First-principles data

Q: What does r2SCAN+rVV10 give for C15H11F2NO (No. 2)?
A: The mean Bader charge (C) is 0.18 e, the mean Bader charge (H) is 0.11 e, the mean Bader charge (O) is -1.23 e, the mean Bader charge (N) is -1.23 e and the mean Bader charge (F) is -0.69 e.

Task: estimate the DFT (r2SCAN) result for As2Ca2Rh5Zn (No. 127).
Answer: mean Bader charge (Ca) 1.35 e, mean Bader charge (Rh) -0.51 e, mean Bader charge (Zn) 0.23 e and mean Bader charge (As) -0.19 e

Task: estimate the DFT (r2SCAN) result for RhTa5 (No. 12).
Answer: mean Bader charge (Ta) 0.28 e and mean Bader charge (Rh) -1.38 e

Q: What does DFT (r2SCAN) give for Ca28Al11 (Imm2)?
A: The mean Bader charge (Ca) is 1.22 e and the mean Bader charge (Al) is -3.10 e.

Q: What does DFT (r2SCAN) give for Ag2F6La (No. 12)?
A: The mean Bader charge (Ag) is 1.00 e, the mean Bader charge (La) is 2.43 e and the mean Bader charge (F) is -0.74 e.

Task: estimate the DFT (r2SCAN) result for F6IrTl (No. 148).
Answer: mean Bader charge (Tl) 0.97 e, mean Bader charge (Ir) 2.50 e and mean Bader charge (F) -0.58 e

Task: estimate the DFT (r2SCAN) result for Bi2FeHf6 (No. 189).
Answer: mean Bader charge (Hf) 0.90 e, mean Bader charge (Fe) -2.08 e and mean Bader charge (Bi) -1.65 e

Q: What does DFT (r2SCAN) give for Al3Ru2Zn (No. 123)?
A: The mean Bader charge (Ru) is -2.42 e, the mean Bader charge (Zn) is -0.56 e and the mean Bader charge (Al) is 1.80 e.

Q: What does DFT (r2SCAN) give for Ge3NiPt4Sr2 (No. 115)?
A: The mean Bader charge (Sr) is 1.43 e, the mean Bader charge (Ni) is 0.16 e, the mean Bader charge (Pt) is -1.00 e and the mean Bader charge (Ge) is 0.33 e.

Task: estimate the r2SCAN+rVV10 result for Ba2Te4Ti (No. 11).
Answer: mean Bader charge (Ba) 1.44 e, mean Bader charge (Ti) 1.46 e and mean Bader charge (Te) -1.08 e

Task: estimate the DFT (r2SCAN) result for Al3Ba2SnZn4 (No. 115).
Answer: mean Bader charge (Ba) 1.18 e, mean Bader charge (Zn) -0.70 e, mean Bader charge (Al) 0.31 e and mean Bader charge (Sn) -0.49 e

Q: What does DFT (r2SCAN) give for Mn3Pd12Zn (No. 123)?
A: The mean Bader charge (Mn) is 0.97 e, the mean Bader charge (Pd) is -0.29 e and the mean Bader charge (Zn) is 0.57 e.

Q: What does DFT (r2SCAN) give for CuPt2Sn (No. 139)?
A: The mean Bader charge (Pt) is -0.67 e, the mean Bader charge (Cu) is 0.30 e and the mean Bader charge (Sn) is 1.04 e.

Task: estimate the DFT (r2SCAN) result for HfNiTi (No. 63).
Answer: mean Bader charge (Hf) 0.74 e, mean Bader charge (Ti) 0.83 e and mean Bader charge (Ni) -1.39 e

Task: estimate the DFT (r2SCAN) result for Au3Ge4IrSr2 (No. 115).
Answer: mean Bader charge (Sr) 1.44 e, mean Bader charge (Ir) -0.88 e, mean Bader charge (Au) -0.88 e and mean Bader charge (Ge) 0.16 e

Task: estimate the DFT (r2SCAN) result for Ga2NSr6 (No. 14).
Answer: mean Bader charge (Sr) 1.20 e, mean Bader charge (Ga) -2.37 e and mean Bader charge (N) -2.04 e